{"compound": "methylated amorphous SiO2 (a model of SiOCH), with 2.8 Si-CH3 and 1.4 OH per nm²", "system": "reaction O-H* + Ru(acac)3 → O-Ru(acac)2* + Hacac (Ru(acac)3 = tris(acetylacetonato)ruthenium) at a full inhibitor layer of (dimethylamino)trimethylsilane (bound by SiMe3(NMe2) + H* → SiC3H9* + C2H7N; 0.7 per nm²), 1.45 nm² cell", "method": "rev-vdW-DF2//r²SCAN+rVV10", "remark": "not checked against measurements; one patch of a glass that a learned potential made; the separated products may be too high; the slab may have a lower form", "reaction energy including product desorption, relative to the separated reactants [eV]": 1.37}